Task: estimate the r2SCAN with semicore states result for an O atom (bonded to 1 In and 2 Ga at 1.84 to 2.09 Å) in a-InGaZnO (In:Ga:Zn = 1:4:1) (defect-free, quenched sample 4) (remark: such values missed their lab check; a learned potential made the glass).
Answer: quadrupole coupling C_Q of ¹⁷O 5.31 MHz

Q: What does r²SCAN give for an O atom (of a hydroxyl; neighbours In at 2.28 Å (which has 6 O), In at 2.29 Å (6 O), In at 2.45 Å (6 O); H at 0.996 Å; 1.0 Å from the defect) at interstitial H (charge -1; as a hydroxyl; nearest metals In at 2.6 Å, In at 2.8 Å, In at 2.8 Å, In at 2.8 Å and In at 2.8 Å) in amorphous oxide of In and Zn in the atomic ratio 5:1 (remark: such values missed their lab check; a learned potential made the glass; it may ionize in a larger cell; metals trap two of the electrons, and in HSE06 such forms are almost never as stable as charge +1; includes a lasting rearrangement of the glass)?
A: The quadrupole coupling C_Q of ¹⁷O is -3.28 MHz and the field-gradient asymmetry η is 0.46.

Q: What does LAK on r2SCAN geometries give for an O atom (bonded to 1 In and 2 Ga at 1.81 to 2.17 Å) in a-InGaZnO (In:Ga:Zn = 1:3:2) (defect-free, quenched sample 6) (remark: such values missed their lab check; a learned potential made the glass)?
A: The quadrupole coupling C_Q of ¹⁷O is 4.46 MHz.

Task: estimate the LAK on r2SCAN geometries result for an O atom (bonded to 4 In; 2.84 Å from the defect) at an O vacancy (charge +2; the missing O was bonded to 4 In; nearest metals In at 2.1 Å, In at 2.3 Å, In at 2.6 Å, In at 2.7 Å and In at 3.3 Å) in amorphous In2O3 (remark: such values missed their lab check; a learned potential made the glass).
Answer: quadrupole coupling C_Q of ¹⁷O -2.79 MHz

Task: estimate the HSE06 on r2SCAN geometries result for an O atom (neighbours Ga at 1.86 Å (which has 5 O), Zn at 1.88 Å (3 O), In at 2.05 Å (5 O); 3.65 Å from the defect) at an O vacancy holding one H (charge +1; as H on metal; the missing O was bonded to 1 Ga and 3 Zn; nearest metals Ga at 1.8 Å, Zn at 2.1 Å, Zn at 2.4 Å, Zn at 2.5 Å and In at 3.2 Å) in a-InGaZnO (In:Ga:Zn = 3:2:1) (remark: such values missed their lab check; a learned potential made the glass).
Answer: quadrupole coupling C_Q of ¹⁷O 5.34 MHz and field-gradient asymmetry η 0.41

Task: estimate the LAK on r2SCAN geometries result for an O atom (bonded to 1 In, 1 Ga and 1 Zn at 1.81 to 2.11 Å) in a-InGaZnO (In:Ga:Zn = 1:3:6) (defect-free, quenched sample 6) (remark: such values missed their lab check; a learned potential made the glass).
Answer: quadrupole coupling C_Q of ¹⁷O 4.15 MHz

Q: What does r²SCAN give for an O atom (bonded to 3 Ga; 3.12 Å from the defect) at interstitial H (charge +1; as a hydroxyl; nearest metals Ga at 2.5 Å, Ga at 2.7 Å, Ga at 2.7 Å, In at 2.7 Å and Ga at 3.3 Å) in amorphous oxide of In and Ga in the atomic ratio 1:2 (remark: such values missed their lab check; a learned potential made the glass)?
A: The quadrupole coupling C_Q of ¹⁷O is 6.53 MHz and the field-gradient asymmetry η is 0.21.

Task: estimate the LAK on r2SCAN geometries result for an O atom (neighbours Zn at 1.96 Å (which has 4 O), In at 2.09 Å (4 O), In at 2.12 Å (4 O), Zn at 2.45 Å (4 O); 2.56 Å from the defect) at an O vacancy holding one H (charge +1; as H on metal; the missing O was bonded to 1 In, 1 Ga and 2 Zn; nearest metals Ga at 1.8 Å, Zn at 2.0 Å, In at 2.5 Å, Zn at 2.6 Å and Ga at 3.2 Å) in amorphous In-Ga-Zn oxide (In:Ga:Zn = 1:1:4) (remark: such values missed their lab check; a learned potential made the glass).
Answer: quadrupole coupling C_Q of ¹⁷O -3.22 MHz and field-gradient asymmetry η 0.63